Computed values

clean TiN(100), bis(acetylacetonato)dioxomolybdenum adsorbed on a full inhibitor layer of aniline (bound by aniline → C6H6N* + ½ H2; 4.5 per nm²), less one molecule per cell,, 1.78 nm² cell / transition-state theory on optB88-vdW//r2SCAN+rVV10 (remark: not checked against measurements; it binds more strongly between the inhibitors; its electronic state is in doubt; rates may be too high at low temperature; with estimated vibrations) / Arrhenius activation energy for molecular desorption (250 °C) 1.01 eV / log10 of the molecular desorption rate constant in s⁻¹ at 150 °C 6.5 / log10 of the molecular desorption rate constant in s⁻¹ at 250 °C 8.8 / log10 of the molecular desorption rate constant in s⁻¹ at 350 °C 10.4
chlorine-passivated Si₀.₅Ge₀.₅(100)-(2×1) surface with a single Cl on every dimer atom, reaction Cl* + PH2(tBu) → H* + PH(tBu)Cl (PH2(tBu) = (tert-butyl)phosphine), 1.22 nm² cell / r2SCAN+rVV10 (remark: this method missed its lab check on barriers; a lower path may exist; a lower, reacted state exists; one random arrangement of the alloy) / reaction barrier from the adsorbed state 2.18 eV
W (110), bare, reaction MoO2(acac)2 → C10H13MoO6* + H* (by C-H scission; MoO2(acac)2 = bis(acetylacetonato)dioxomolybdenum) at a full inhibitor layer of butanethiol (bound by BuSH → C4H9S* + ½ H2; 6.1 per nm²), 1.48 nm² cell, gas at 10 Pa / transition-state theory on r2SCAN+rVV10 (remark: not checked against measurements; from a constrained structure, not a true saddle; the final products' energy is unknown; with estimated vibrations) / log10 of the site-normalised net rate (s⁻¹) at 150 °C, parallel reactions not considered -71.4 / log10 of the site-normalised net rate (s⁻¹) at 250 °C, parallel reactions not considered -58.9 / log10 of the site-normalised net rate (s⁻¹) at 350 °C, parallel reactions not considered -50.4
OH-terminated amorphous HfO₂ (6.7 OH nm⁻²), reaction O-H* + MoOCl4 → O-MoOCl3* + HCl, 1.19 nm² cell / r2SCAN+rVV10 (remark: one patch of a glass that a learned potential made) / Mo–O bond length of the newly formed bond in the product 1.79 Å